Li2SOH2 (space group Pmn21) was studied in RPA@r²SCAN, where its mixing energy relative to LiOH and LiSH in the Ama2 structure equals 25.17 meV per atom.